Ti2TaSn (space group Fm-3m) by PBEsol+DMFT → largest persistent d-electron local moment in the paramagnet 0.117 Bohr magnetons, instantaneous d-shell moment (maximum over sites) 1.646 Bohr magnetons, ratio of the quasiparticle effective mass to the band mass 1.138
Ge2MoSi2W (space group No. 65) by PBEsol+DMFT → largest persistent d-electron local moment in the paramagnet 0.000 Bohr magnetons, instantaneous d-shell moment (maximum over sites) 1.686 Bohr magnetons, ratio of the quasiparticle effective mass to the band mass 1.033
Ge2Si2VW (space group No. 8) by PBEsol+DMFT → largest persistent d-electron local moment in the paramagnet 0.205 Bohr magnetons, instantaneous d-shell moment (maximum over sites) 1.838 Bohr magnetons, ratio of the quasiparticle effective mass to the band mass 1.152
Ag2MnS4Sn (space group No. 121) by PBEsol+DMFT → largest persistent d-electron local moment in the paramagnet 4.758 Bohr magnetons, instantaneous d-shell moment (maximum over sites) 4.784 Bohr magnetons
As2BaNiTi (space group No. 119) by PBEsol+DMFT → largest persistent d-electron local moment in the paramagnet 0.066 Bohr magnetons, instantaneous d-shell moment (maximum over sites) 1.609 Bohr magnetons
Al5Ir4Ti (space group No. 123) by PBEsol+DMFT → largest persistent d-electron local moment in the paramagnet 0.288 Bohr magnetons, instantaneous d-shell moment (maximum over sites) 1.649 Bohr magnetons, ratio of the quasiparticle effective mass to the band mass 1.169
TiFeTe (space group F-43m) by PBEsol+DMFT → largest persistent d-electron local moment in the paramagnet 0.040 Bohr magnetons, instantaneous d-shell moment (maximum over sites) 1.639 Bohr magnetons
3R-NbSe2 by PBEsol+DMFT → largest persistent d-electron local moment in the paramagnet 0.289 Bohr magnetons, instantaneous d-shell moment (maximum over sites) 1.710 Bohr magnetons, ratio of the quasiparticle effective mass to the band mass 1.205
Cd3Mn3Se4Te2 (space group No. 156) by PBEsol+DMFT (remark: not the ground state) → largest persistent d-electron local moment in the paramagnet 4.835 Bohr magnetons, instantaneous d-shell moment (maximum over sites) 4.852 Bohr magnetons
L21 AlCo2Fe, -3.6% uniaxial strain along [001], other dimensions held by PBEsol+DMFT → largest persistent d-electron local moment in the paramagnet 2.487 Bohr magnetons, instantaneous d-shell moment (maximum over sites) 2.718 Bohr magnetons
MnNi5 (space group Cmmm), on the lattice of TaNi5 by PBEsol+DMFT → largest persistent d-electron local moment in the paramagnet 3.610 Bohr magnetons, instantaneous d-shell moment (maximum over sites) 3.757 Bohr magnetons
L12 CrNi3, -2% uniaxial strain along [001] by PBEsol+DMFT → largest persistent d-electron local moment in the paramagnet 2.679 Bohr magnetons, instantaneous d-shell moment (maximum over sites) 3.182 Bohr magnetons
Te2V (space group No. 164), +3.6% shear strain between [1-100] and [0001] by PBEsol+DMFT → largest persistent d-electron local moment in the paramagnet 1.238 Bohr magnetons, instantaneous d-shell moment (maximum over sites) 2.212 Bohr magnetons, ratio of the quasiparticle effective mass to the band mass 2.237
MnRuSn4 (space group No. 97) by PBEsol+DMFT → largest persistent d-electron local moment in the paramagnet 2.995 Bohr magnetons, instantaneous d-shell moment (maximum over sites) 3.253 Bohr magnetons
ZnVN2 (space group R-3m) by PBEsol+DMFT → largest persistent d-electron local moment in the paramagnet 0.373 Bohr magnetons, instantaneous d-shell moment (maximum over sites) 1.668 Bohr magnetons, ratio of the quasiparticle effective mass to the band mass 1.434
LaNiO3 (space group No. 74) by PBEsol+DMFT → largest persistent d-electron local moment in the paramagnet 0.536 Bohr magnetons, instantaneous d-shell moment (maximum over sites) 1.343 Bohr magnetons, ratio of the quasiparticle effective mass to the band mass 2.621